When ScFe3C in Pm-3m is calculated with r2SCAN, the volume per atom is 12 Å3/atom.

We ran r2SCAN on CaCuZnMnSe4 in P3m1 and found that its volume per atom is 23 Å3/atom.

When BaMgAsF in P63mc is calculated with r²SCAN+rVV10, the volume per atom is 24 Å3/atom.

When Li2FeO3 in C2/m is calculated with r²SCAN+U, the volume per atom is 9 Å3/atom.

When Sc2ZrSiP2S12 in P-1, triclinic is calculated with r²SCAN+rVV10, the volume per atom is 24 Å3/atom.

We ran r2SCAN on Sc2Mg3Co3 in P2_1/m, monoclinic and found that its volume per atom is 18 Å3/atom.

When Fe2IrPt2 in I4/mmm, tetragonal is calculated with r2SCAN, the volume per atom is 14 Å3/atom.

We ran r2SCAN on Co2Zr2TaN5 in Cm, monoclinic and found that its volume per atom is 11 Å3/atom.

We ran r2SCAN on SrCd2O3 in P-3m1 and found that its volume per atom is 14 Å3/atom.

When PtTi4N3 in P6_3/mmc, hexagonal is calculated with r2SCAN, the volume per atom is 11 Å3/atom.

When Mg2Pd3Ti2O12 in C2/m, monoclinic is calculated with r²SCAN+U, the volume per atom is 12 Å3/atom.

We ran r2SCAN on La3Co2C3 in Pm, monoclinic and found that its volume per atom is 18 Å3/atom.

We ran r2SCAN on AlSi in P2_1/m, monoclinic (non-spin-polarized) and found that its volume per atom is 18 Å3/atom.

We ran r²SCAN+rVV10 on SnSiF in R-3m, rhombohedral and found that its volume per atom is 24 Å3/atom.

We ran r²SCAN+rVV10 on Mg4SnO5 in I4, tetragonal and found that its volume per atom is 11 Å3/atom.

We ran r2SCAN on MnGeO4 in I4_1md, tetragonal and found that its volume per atom is 9 Å3/atom.